Simulation summary

Ba- and W-codoped o-HfO$_2$ (Pca2₁), Ba at 6.25% and W at 6.25% of the cation sublattice, stress-free, one quasi-random Hf28Ba2W2O64 cell, lowest unconstrained path found for polarization reversal in 32 formula units; r²SCAN+rVV10 (remark: not checked against measurements; the path passes a structure below both polar states; the saddle is unconfirmed); switching barrier: 9.0 meV per formula unit
bare wurtzite ZnO(10-10), ordered monolayer of the sulfonic acid C18H38O3S (R-SO3H → RSO3* + H*, R = octadecyl, H* on a surface anion), 2.98 molecules per nm², 1 per cell; BEEF-vdW on rev-vdW-DF2 geometries (remark: this kind of calculation missed its lab check; such changes were mostly too negative); change in work function on coating (the step in the vacuum level, with no band bending): 0.13 eV
amorphous-phase Ga$_2$O$_3$, O atom (bonded to 3 Ga; to 2 Ga without the defect; 3.09 Å from the defect) at interstitial H (charge -1; as a hydroxyl; nearest metals Ga at 2.4 Å, Ga at 2.5 Å, Ga at 2.8 Å, Ga at 3.0 Å and Ga at 3.0 Å); DFT-r2SCAN (remark: not checked against measurements; a learned potential made the glass; metals trap two of the electrons; includes a lasting rearrangement of the glass; without the cell's charged background, about 0.2 eV higher per unit of positive charge; with the core hole its sign may differ); initial-state O 1s binding-energy shift (relative to its element's mean in the defect-free film): -0.09 eV; initial-state O 1s binding-energy shift (relative to the same atom without the defect): -0.35 eV
HfZrO$_4$ (HZO) (#7), Sc–vacancy complex (Sc$_{Hf}$–V$_{O}$), on the O site with 2 Hf + 2 Zr neighbours at a mean 2.19 Å, net spin 0 μB at charge -1 and 1 μB at charge -2; DD-r²SCAN (remark: the pair isn't bound at some charges; the host also self-traps holes; such values missed their lab check); emission width at 0 K (hole capture at charge -2): 0.50 eV
interfacial As dangling bond backed by two Ga and one Al, with F added, in Al$_2$O$_3$ on As-terminated GaAs(001), 1.0 Å into the GaAs from interface 2, the lower As-terminated (001) face of GaAs against Al2O3; DFT-r2SCAN (remark: one site in one model; the site was built around H, so may be tight; a lower structure may be missing; the passivant doesn't stay bonded at the defect; includes a wider rearrangement of the stack; the defect moves or rebonds away from this site; not checked against measurements); binding energy (positive if bound) relative to interstitial F 8.9 Å into the GaAs (Fermi level at the VBM of GaAs): 0.97 eV; binding energy (positive if bound) relative to interstitial F 8.9 Å into the GaAs (Fermi level at mid-gap of GaAs): 1.40 eV
WF$_6$ on the InP(100) 2×2 reconstruction, P-dimer terminated, one H per dimer, coverage 0.72 per nm², intact; HSE06-D3//r²SCAN+rVV10 (remark: not checked against measurements); adsorption energy (negative if bound): -0.71 eV
low-cristobalite SiO$_2$ (101) facet carrying trimethylsilyloxy groups at 2.4/nm² and OH at 2.4/nm², F atom (in F3S; bonded to S; F-S 1.73 Å; one of 2 alike) of reacted SF4 (split into CH3F3S (with CH3 from the slab, with no bond to the surface) and F (on Si)), coverage 0.61 per nm²; r²SCAN+rVV10 (remark: one of several forms of this termination; other products may be lower); height above the adsorbate-free surface's top heavy atom: 0.5 Å
reaction CO$_2$* → CO* + O* on Si-terminated Mo$_3$Si(110) precovered with 3.0 CO per nm², 1.35 nm² cell; RPBE//rev-vdW-DF2; reverse activation barrier from the separately adsorbed products: 1.44 eV; energy of the transition state less that on the clean surface, both relative to the gas: 0.01 eV
near-interfacial V_O defect with one S atom added, a-SiO$_2$ on a-InGaZnO$_4$, 0.7 Å into the amorphous InGaZnO4 from interface 2; HISS (remark: one site in one model; a metastable level in HSE06; the glass itself may hold the carrier; the same calculation in HSE06 missed its lab check); transition level above valence band of amorphous InGaZnO4 (+2/+1): 3.33 eV
surface dissociation step SiI$_3$CH$_3$* + * → SiI$_2$CH$_3$* + I* on Si/Ti-terminated Ti$_5$Si$_3$(0001); r²SCAN+rVV10//rev-vdW-DF2 (remark: not checked against measurements; run without spin, with rev-vdW-DF2's change with spin added; the program warned about an electronic state); reaction energy (each species adsorbed separately): -3.58 eV
beta-silicon nitride, Bi replacing Si (Bi$_{Si}$), charge -1, Bi relaxed off the site, like an interstitial beside a vacancy, no free-carrier scattering, 1e20 defects/cm³, averaged over directions; r²SCAN + T-matrix and Boltzmann transport (remark: this method missed its lab check on dopants that give free carriers; this method makes the pure crystal's conductivity far too high); lattice thermal conductivity at 300 K (with only the defect's mass change): 64.8 W/(m K)
HfO$_2$ (hafnia) (#29), Mg–Ta complex (Mg$_{Hf}$–Ta$_{Hf}$), charge 0, spin 1/2, about C1 symmetry, nucleus: Hf with 7 O at 2.02 to 2.26 Å, 2.24 Å from the atom with the most spin; r²SCAN on HSE06 geometries (remark: this charge is never the stable one; the electron may be partly the host's own; the isotropic part lacks core polarization); isotropic ¹⁷⁷Hf hyperfine coupling a: -15.4 MHz; axial ¹⁷⁷Hf hyperfine coupling b (A∥ = a + 2b): 0.27 MHz